DFT results

beryllonite (BeNaPO₄) (No. 14)
functional: BLYP
computed band gap: 5.51 eV